Computed values

reaction Ru(tmm)(CO)* → Ru(tmm)* + CO* on Ru(0001), tmm: trimethylenemethane by harmonic transition-state theory on rev-vdW-DF2 (remark: this method missed its lab check on barriers) → log10 of the forward rate constant in s⁻¹ (200 °C) 7.5, log10 of the forward rate constant in s⁻¹ (300 °C) 8.4, log10 of the forward rate constant in s⁻¹ (400 °C) 9.1, log10 of the backward rate constant in s⁻¹ (300 °C, per site at unit coverages) 10.1